Simulation summary

Crystal, Symmetry, Case, Method, Remark, ΔH_f [eV atom⁻¹], measured
Pt₃S₄ (platinum sulfide), Pm3̄n, -, r²SCAN, -, -0.20, -
Co3NiSe2S6, C2/m, -, HSE, doubtful: it includes the strain energy of another functional's geometry, -0.27, -
CsKLaBiSe₄, P2/m, -, r²SCAN, -, -1.48, -
ordered Sn₀.₁₂₅Si₀.₈₇₅C, R3m, -, GGA-PBEsol, -, -0.07, -
CaSb₂O₄, C2/m, -, mBEEF, doubtful: it relaxed to a cell whose proportions differ from the given one's by over 8%, -1.96, -
BiAl₂BO₆, C2, -, GGA-PBEsol, -, -2.41, -
tantalum hemicarbide (Ta₂C), P3̄1m, -, r²SCAN, -, -0.67, Ta2C (P-3m1): formation enthalpy -51 kcal/mol (298 K)
Hf₂NbGe (hafnium niobium germanide), P4/mmm, -, MACE-MPA-0 (machine-learned potential), -, -0.37, -
MgTi, P4/nmm, -, DFT-LDA, doubtful: it includes the strain energy of another functional's geometry, 0.04, -
nickel selenide (NiSe), R3̄m, "2D sheet, number of layers: 1", OFR2, doubtful: it includes the strain energy of another functional's geometry, -0.26, -
KCuTe (potassium copper telluride), P6̄m2, -, GGA-PBEsol, -, -0.55, -
La₂Rh₂Zn intermetallic, C2/c, -, rVV10, doubtful: it includes the strain energy of another functional's geometry, -0.67, -
HfZr₂Ni₄Ge₂Si₂, Immm, -, GAM, -, -0.87, -
TaNb7O12, R3, -, HSE, -, -2.55, -
Pb6S2TeSe3, Cm, -, r²SCAN, -, -0.64, -
CoPtNi₅ intermetallic, R3m, -, PET-OMat-S (machine-learned potential), -, 0.04, -